Computed values

Task: estimate the scalar-relativistic ωB97M-V result for a pair of neutral Ni and Kr atoms in vacuum (most stable electronic state found, E = 0 for the dissociated atoms) (remark: not checked against measurements).
Answer: interatomic potential energy U(r) at r = 0.25 Å 10282.0 eV, interatomic potential energy U(r) at r = 0.3 Å 6795.1 eV, interatomic potential energy U(r) at r = 0.35 Å 4488.0 eV, interatomic potential energy U(r) at r = 0.4 Å 3088.5 eV, interatomic potential energy U(r) at r = 0.45 Å 2215.3 eV and interatomic potential energy U(r) at r = 0.5 Å 1621.3 eV

Task: estimate the TASK result for W on Ga's site near the interface of amorphous HfO2 on amorphous InGaZnO4 (2.8 Å into the amorphous InGaZnO4 from interface 1) (remark: one site in one model; a metastable level in HSE06; the glass itself may hold the carrier; the same calculation in HSE06 missed its lab check).
Answer: E_t − E_v (+3/+2), a-InGaZnO₄ 2.16 eV and E_t − E_v (+2/+1), a-InGaZnO₄ 2.09 eV

Q: What does r²SCAN+rVV10 give for yttrium-doped wurtzite AlN (41.7% of cation sites) (stress-free, Al₂₈Y₂₀N₄₈ SQS supercell, one configuration, monodomain)?
A: The electronic (clamped-ion) part of the piezoelectric coefficient e33 is -0.51 C/m2, the e33 (internal-strain contribution) is 2.82 C/m2 and the clamped-ion elastic constant C33 is 328 GPa.

Q: What does ωB97M-V/SMD//B3LYP-D4 give for transition state 2 for aqueous-phase rupture of the Si–N bond by H₂O with HF assistance in a SiF₃-NHSiH₃ cluster representing silicon nitride (3 further explicit waters, etchant at 1 mol/L, associative path; at this point: 4 H transfers)?
A: The Si(central)–N(leaving) Wiberg index is 0.64, the IAO charge on the central Si atom is 2.00 e and the q_IAO(leaving N) is -1.10 e.

Q: What does r²SCAN+rVV10 give for GaN with 4.17% cation-site Sc doping in the layered-hexagonal (h-BN-type) phase, layers held planar (zero stress, one Ga₄₆Sc₂N₄₈ special quasirandom structure (SQS))?
A: The effective coordination number (ECN) of Ga is 3.5, the mean bond length around Ga is 1.942 Å, the effective coordination number (ECN) of Sc is 4.4, the mean bond length around Sc is 2.094 Å, the effective coordination number (ECN) of N is 3.6 and the mean bond length around N is 1.947 Å.

Q: What does r²SCAN+rVV10 give for Mo(110) + 0.5 ML O (2×1, 3-fold hollow) + 3.6 Cl(ads) per nm² (1.12 nm^2 surface supercell) (remark: a rebuilt layer, which a real surface needn't reach)?
A: The initial mean Bader charge of surface Mo later bonded to 1 added Cl is 0.49 e, the mean Bader charge of surface Mo bonded to 1 added Cl, after modification is 0.58 e, the mean length of the intact back bonds to Mo, O before the modification (surface Mo bonded to 1 Cl of the added atoms) is 2.609 Å and the mean length of the intact back bonds to Mo, O after the modification (surface Mo bonded to 1 Cl of the added atoms) is 2.610 Å.

Q: What does optB88-vdW//rev-vdW-DF2 give for the reaction Al(MeCp)I2* → AlI2* + (MeCp)* on Al/Sc-terminated Al3Sc(111) (remark: this method puts whole depositions too far uphill)?
A: The reaction energy at infinite separation of the adsorbed species is -0.31 eV.

Task: estimate the DFT-r2SCAN result for ruthenium at a Σ5 coincidence-site-lattice symmetric tilt boundary in fcc Ir, (210) plane and [001] tilt axis (dopant on Ir site, 1.21 dopant atoms/nm²) (remark: the solute's site lies off the boundary plane).
Answer: minimum Ru-Ir distance 2.59 Å, Bader-analysis charge state of the ruthenium solute (negative = electrons gained) 0.39 e and expansion normal to the boundary relative to the clean boundary -0.01 Å

Q: What does transition-state theory on ωB97M-V//r²SCAN+rVV10 give for the reaction O-H* + HfCl4 → O-HfCl3* + HCl at a full inhibitor layer of benzotriazole (bound by benzotriazole + OH* → C6H4N3* + H2O; 2.1 per nm²), less one molecule per cell, on amorphous SiO₂ surface bearing 4.1 OH groups per nm² (at a gas pressure of 10 Pa, in a 1.45 nm² simulation cell) (remark: not checked against measurements; one patch of a glass that a learned potential made; the reference layer relaxed to a lower form; the slab has a lower form; with estimated vibrations)?
A: The E_a(from adsorbed state, 250 °C) in the Arrhenius rate law is 1.27 eV, the log10 k_fwd (k_fwd in s⁻¹, adsorbed reactant) at 250 °C is 0.9, the log10 of the reverse rate constant in s⁻¹ at 250 °C is 10.7 and the log10 of the reactive uptake coefficient at 250 °C is -1.4.

Task: estimate the rev-vdW-DF2 result for the reaction Mo((CH3)3CN)2(NH2)* → Mo((CH3)3CN)2(NH)* + H* on Mo/N-terminated β-Mo2N(001) (remark: the program warned about an electronic state).
Answer: r(N···H) of the scissile bond in the transition structure 1.43 Å, transition-state imaginary-mode wavenumber with immobile slab atoms, sign dropped 1300 cm⁻¹, net atomic Bader charges summed over the adsorbate in the transition state -1.19 e and ΔZPE‡ (forward) -0.23 eV

Task: estimate the DFT (LDA) result for a (111)-stacked superlattice of perovskite-structured SrTiO₃ and BaTiO₃ (2 and 2 cation planes in turn, stress-free, space group Cm, pseudocubic axes a ≤ b ≤ c) (remark: not checked against measurements; the cell is polar, so this may be a frozen ferroelectric's response; omits the quantum motion that keeps real SrTiO3 non-polar).
Answer: ionic polarisation using formal charges 13.1 μC/cm2

Q: What does PBEsol on HSE06 geometries give for C_O in monoclinic HfO₂ (space group P2₁/c) (charge +3, spin 1/2, on the O site with 3 Hf at a mean 2.08 Å, about C1 symmetry, nucleus: O with 1 C at 1.40 Å and 3 Hf at 2.19 to 2.60 Å, 1.4 Å from the atom with the most spin)?
A: The ¹⁷O Fermi contact term is -4.54 MHz, the electron–nuclear dipolar coupling constant T for ¹⁷O (A∥ = A_iso + 2T) is -15.2 MHz, the ¹⁷O NQCC is -7.35 MHz and the integrated spin magnetization in the atom's Voronoi volume is 0.100 electrons.

Q: What does HSE06 ΔSCF on r²SCAN geometries give for a Ga atom (neighbours O at 1.82, 1.83, 1.83 and 1.84 Å; nearest metal Zn at 2.73 Å) in low-density a-InGaZnO₄ (ρ = 4.75 g/cm³) (pristine structure from quench run 3) (remark: not checked against measurements; a learned potential made the glass)?
A: The Ga 2p core-level shift (CLS) from the mean Ga binding energy in the pristine film is -0.33 eV.

Q: What does rev-vdW-DF2//r²SCAN+rVV10 give for the reaction O-H* + Hf(MeCp)2Me(OMe) → O-Hf(MeCp)2Me* + MeOH (Hf(MeCp)2Me(OMe) = methoxo(methyl)bis(methylcyclopentadienyl)hafnium) on amorphous Al₂O₃ surface bearing 7.2 OH groups per nm² (simulation cell cross-section 2.22 nm²) (remark: r2SCAN+rVV10 missed its lab check on barriers; a lower path may exist; includes a rearrangement of the surface; one patch of a glass that a learned potential made; the slab has a lower form)?
A: The surface reaction barrier starting from the adsorbed state is 0.65 eV.

Q: What does ωB97M-V//ωB97X-D3(BJ) give for the gas-phase ion-pair formation e⁻ + SnH2(thf) → SnH(thf)⁺ + H⁻ + e⁻ (thf: tetrahydrofuran) (remark: not checked against measurements)?
A: The thermochemical onset at 0 K is 7.72 eV.

Q: What does B2GP-PLYP-D3(BJ)//ωB97X-D3(BJ) give for the gas-phase dissociation Si(O)HMe → Si(O)H + CH3 (remark: not checked against measurements)?
A: The bond dissociation energy (BDE) at 0 K is 3.51 eV.